Simulation summary

According to optB86b-vdW, ordered WSe1.5Te0.5 (No. 187) (P3m1 ordered phase, 15% dissimilar pairs) (remark: doubtful: it includes the strain energy of another functional's geometry) has an enthalpy of formation of -0.40 eV per atom.
According to DFT-PBEsol, Al2 Ga4 N5 Sb1 (No. 6) (remark: doubtful) has a mean density of states in a window of roughly ±0.4 eV centred on EF of 0.107 states/eV per atom.
At the DFT-r2SCAN level, Au1 Hg1 Sn8 (No. 21) (remark: doubtful) shows a Fermi-level density of states of 0.308 states/eV per atom.
At the WC level, Ca1 Cl1 P1 Sr1 (No. 123) shows a volume per atom of 26.4 A^3/atom.
At the DFT-PBEsol level, Ag4AsH (R-3m) shows a ρ of 9.186 g/cm^3, an average nearest-neighbor distance of 2.234 Å, a cell parameter a of 4.638 Å, a c-axis lattice parameter of 14.77 Å and an average distance from the H site to its 2 nearest neighbors of 1.744 Å.
According to DFT (LDA), O7 Te1 Zn4 (No. 216) has a bulk modulus B0 of 154 GPa.
According to DFT-PBE, ordered Mg0.75Hg0.25F2 (No. 12) has a volume per atom of 12.8 A^3/atom.
At the GFN1-xTB (tight binding) level, beta-trisilicon tetranitride (-2.25% biaxial (10-10) strain at constant perpendicular cell length) shows a hole eff. mass (directional harmonic avg.) of 1.677 m_e, a strain energy Es of 17.27 meV/atom and a ⟨σ∥⟩ (tension positive) of -11.37 GPa.